Calculated properties

- a-SiO2 (4.1 OH/nm²), O atom (in ClOP; bonded to P; accepting 2 H bonds from O) of the adsorbed product of the step O-H* + O-POCl2* → (O)2POCl* + HCl (earlier: POCl3 binds at O-H and loses Cl as HCl), surface concentration Γ = 0.69 nm⁻²: r2SCAN ΔSCF on r2SCAN+rVV10 geometries (remark: not checked against measurements; one small patch, and a learned potential made the glass; the surface is metastable, as it has a lower form; the product may have lower forms) core-level O 1s binding-energy shift (relative to O bonded to P in gaseous POCl3) -0.21 eV, initial-state part of the O 1s shift (relative to O bonded to P in gaseous POCl3) 0.24 eV, final-state (screening) part of the O 1s shift (relative to O bonded to P in gaseous POCl3) -0.45 eV
- hydroxylated (001) face of monoclinic-phase HfO2 bearing 7.6 bridging OH groups per square nanometer, O atom (bonded to N, and to Hf of the surface) of intact adsorbed N2O, surface concentration Γ = 0.95 nm⁻²: HSE06 ΔSCF on r2SCAN+rVV10 geometries (remark: not checked against measurements; less sure, as electrons probably drifted into a level that the hole pulls down) core-level O 1s binding-energy shift (relative to O bonded to N in gaseous N2O) -0.76 eV
- a-HfO2/a-InGaZnO4 stack, O atom (bonded to 1 H at 0.98 Å and 2 Hf at 2.09 to 2.31 Å; bonded to the added H; 4.1 Å into the amorphous HfO2 from the interface) at an O vacancy with added 2 H (charge +4; 5.3 Å into the amorphous HfO2 from the interface) in a stack: r2SCAN ΔSCF on HSE06 geometries (remark: atoms' shifts narrowly missed their lab check; one small model of the interface; includes a wider rearrangement of the stack; the passivant doesn't stay bonded at the defect) core-level O 1s binding-energy shift (relative to the mean line inside the amorphous HfO2 without the defect) 1.95 eV
- W(110) with one threefold-site O atom per two top-layer W atoms (2×1 periodicity), O atom (in CH2O; bonded to H and C; donating an H bond to O) of reacted HCOOH (split into CH2O (on W) and O (on W)), surface concentration Γ = 0.88 nm⁻²: RPBE ΔSCF on r2SCAN+rVV10 geometries (remark: not checked against measurements; other products may be lower) core-level O 1s binding-energy shift (relative to O bonded to H and C in gaseous HCOOH, after adding the adsorbate-free surface's work function) -3.60 eV
- SiO2 on Si3N4, added O atom (bonded to 2 Si at 1.60 to 1.62 Å with an angle of 125°; 0.7 Å into the amorphous SiO2 from the interface) at a Si dangling bond (backed by two N and one O) with added O (charge -1; 0.1 Å into the amorphous Si3N4 from the interface) in a stack: r2SCAN ΔSCF on HSE06 geometries (remark: atoms' shifts narrowly missed their lab check; one small model of the interface; a lower structure may be missing) core-level O 1s binding-energy shift (relative to the mean line inside the amorphous SiO2 without the defect) -0.84 eV
- a-HfO2 on monolayer MoS2, O atom (bonded to 2 Hf at 1.91 to 1.97 Å with an angle of 122°; 2.3 Å from the defect's centre; 1.2 Å into the amorphous HfO2 from the interface) at an O vacancy (charge +2; 3.1 Å into the amorphous HfO2 from the interface) in a stack: HSE06 ΔSCF on HSE06+D3(BJ) geometries (remark: atoms' shifts narrowly missed their lab check; one small model of the interface) core-level O 1s binding-energy shift (relative to the same atom without the defect) 1.04 eV
- m-ZrO2(010) with TiN(001) top and bottom electrodes and 5.5 additional O atoms per nm², O atom (bonded to 3 Zr at 2.02 to 2.12 Å; 3.5 Å from the defect's centre; 4.2 Å into the monoclinic ZrO2(010) from the electrode's outer plane) at interstitial F (2.1 Å into the monoclinic ZrO2(010) from the electrode's outer plane) in a stack: PBEsol ΔSCF on r2SCAN geometries (remark: atoms' shifts narrowly missed their lab check; one small model of the interface; includes a wider rearrangement of the stack) core-level O 1s binding-energy shift (relative to the same atom without the defect) 0.30 eV, initial-state part of the O 1s shift (relative to the same atom without the defect) 0.24 eV, final-state (screening) part of the O 1s shift (relative to the same atom without the defect) 0.06 eV
- amorphous oxide with a metal composition of In:Ga:Zn = 4:1:1, O atom (neighbours Zn at 1.91 Å (which has 4 O), In at 2.06 Å (5 O), In at 2.19 Å (4 O); 3.68 Å from the defect) at an O vacancy holding one H (charge -1; as H on metal; the missing O was bonded to 3 In and 1 Zn; nearest metals In at 1.9 Å, Zn at 2.2 Å, In at 2.3 Å, In at 2.5 Å and Ga at 3.2 Å): r2SCAN ΔSCF (remark: not checked against measurements; a learned potential made the glass; it may ionize in a larger cell; metals trap two of the electrons, and in HSE06 such forms are almost never as stable as charge +1; without the cell's charged background, about 0.2 eV higher per unit of positive charge) core-level O 1s binding-energy shift (relative to its element's mean in the defect-free film) -0.92 eV
- bare (0001)-oriented slab of hexagonal La2O3, O atom (bonded to H and C, and to La of the surface; donating an H bond to O) of intact adsorbed MeOH, surface concentration Γ = 0.83 nm⁻²: HSE06 ΔSCF on r2SCAN+rVV10 geometries (remark: its lab check passed, but had no case like this; the substrate's O line converged slowly; at best metastable, as a reacted form is lower; a little less sure, as it converged slowly) core-level O 1s binding-energy shift (relative to the substrate's own line) 3.99 eV
- HfO2 on Si(001), O atom (bonded to 1 B at 1.33 Å and 1 Si at 1.66 Å with an angle of 145°; bonded to the added B; 0.3 Å into the Si from the interface) at a Si dangling bond (backed by two Si and one O) with B in place of the Si (charge 0; 1.1 Å into the Si from the interface) in a stack: r2SCAN ΔSCF on HSE06 geometries (remark: atoms' shifts narrowly missed their lab check; one small model of the interface; includes this model's interface dipole) core-level O 1s binding-energy shift (relative to the mean line inside the amorphous HfO2 without the defect) 1.18 eV
- clean (111) surface of nickel, O atom (in C5MoO5; bonded to C and Mo) of reacted Mo(CO)6 (split into C5MoO5 (on Ni) and CO (on Ni)), surface concentration Γ = 1.20 nm⁻²: PBEsol ΔSCF on r2SCAN+rVV10 geometries (remark: not checked against measurements; other products may be lower) core-level O 1s binding-energy shift (relative to O bonded to C in gaseous hexacarbonylmolybdenum, after adding the adsorbate-free surface's work function) -3.28 eV
- amorphous Al2O3 on amorphous In3GaZn2O8, O atom (bonded to 3 Al at 1.79 to 1.86 Å; 2.7 Å from the defect's centre; 1.2 Å into the amorphous Al2O3 from the interface) at an O vacancy (charge 0; 1.1 Å into the amorphous In3GaZn2O8 from the interface) in a stack: r2SCAN ΔSCF on HSE06 geometries (remark: atoms' shifts narrowly missed their lab check; one small model of the interface; includes a wider rearrangement of the stack; atoms move off their sites) core-level O 1s binding-energy shift (relative to the mean line inside the amorphous Al2O3 without the defect) 0.47 eV
- amorphous oxide with a metal composition of In:Ga:Zn = 2:1:2, O atom (of a hydroxyl; neighbours Zn at 2.00 Å (which has 4 O), Zn at 2.05 Å (4 O), Zn at 2.06 Å (4 O); H at 0.980 Å; 0.98 Å from the defect) at interstitial H (charge -1; as a hydroxyl; nearest metals Zn at 2.3 Å, Zn at 2.4 Å, In at 2.4 Å, Zn at 2.5 Å and Ga at 3.3 Å): LAK ΔSCF on r2SCAN geometries (remark: a learned potential made the glass; it may ionize in a larger cell; metals trap two of the electrons, and in HSE06 such forms are almost never as stable as charge +1; without the cell's charged background, about 0.2 eV higher per unit of positive charge) core-level O 1s binding-energy shift (relative to its element's mean in the defect-free film) 1.63 eV
- amorphous In-Ga-O with In:Ga = 2:1, O atom (neighbours Ga at 1.89 Å (which has 6 O), In at 2.23 Å (6 O), In at 2.26 Å (6 O), In at 2.28 Å (4 O); 3.51 Å from the defect) at an O vacancy (charge 0; the missing O was bonded to 2 In and 2 Ga; nearest metals In at 1.7 Å, Ga at 1.7 Å, In at 2.1 Å, Ga at 2.9 Å and Ga at 3.6 Å): LAK ΔSCF on r2SCAN geometries (remark: not checked against measurements; a learned potential made the glass; includes a lasting rearrangement of the glass) core-level O 1s binding-energy shift (relative to its element's mean in the defect-free film) -0.49 eV
- HfO2 with an interfacial layer of SiO2 on Si0.75Ge0.25(001) strained to match silicon, O atom (bonded to 2 Si at 1.62 to 1.64 Å with an angle of 132°; 4.2 Å from the defect's centre; 0.9 Å into the amorphous SiO2 from the Si0.75Ge0.25/SiO2 interface at the channel's upper face) at a Si vacancy with added 2 H (charge 0; 2.5 Å into the Si0.75Ge0.25 from the Si0.75Ge0.25/SiO2 interface at the channel's upper face) in a stack: HSE06 ΔSCF (remark: atoms' shifts narrowly missed their lab check; one small model of the interface; the alloy is an ordered stand-in) core-level O 1s binding-energy shift (relative to the same atom without the defect) 0.00 eV
- HfO2 with an interfacial layer of SiO2 on Si0.5Ge0.5(001) strained to match silicon, O atom (bonded to 2 Si at 1.65 to 1.66 Å with an angle of 139°; 2.3 Å from the defect's centre; 0.1 Å into the Si0.5Ge0.5 from the Si0.5Ge0.5/SiO2 interface at the channel's upper face) at a Si dangling bond (backed by one Ge, one O and one Si) with added Cl (charge 0; 0.2 Å into the Si0.5Ge0.5 from the Si0.5Ge0.5/SiO2 interface at the channel's upper face) in a stack: PBEsol ΔSCF on HSE06 geometries (remark: atoms' shifts narrowly missed their lab check; one small model of the interface; the alloy is an ordered stand-in) core-level O 1s binding-energy shift (relative to the same atom without the defect) 0.14 eV, initial-state part of the O 1s shift (relative to the same atom without the defect) 0.19 eV, final-state (screening) part of the O 1s shift (relative to the same atom without the defect) -0.05 eV